Computed values

wurtzite Al0.67Sc0.33N(0001) capacitor with short-circuited Mo(110) electrodes, 8 cation planes thick, ordered alloy with zigzag chains of the rarer cation, bcc Mo strained to fit the film, single domain, with Ti in place of the metal of the electrode's first plane at its top interface, polarized away from the top interface, at the interface that the polarization points toward; r2SCAN+rVV10 (remark: not checked against measurements); areal density of N(film)–Mo(electrode) contacts 1.2 per nm²; length of the shortest contact between nitrogen in the film and molybdenum in the electrode 2.58 Å; average N(film)–Mo(electrode) contact distance 2.58 Å; areal density of Al(film)–Mo(electrode) contacts 19.3 per nm²; length of the shortest contact between aluminum in the film and molybdenum in the electrode 2.74 Å; average Al(film)–Mo(electrode) contact distance 3.00 Å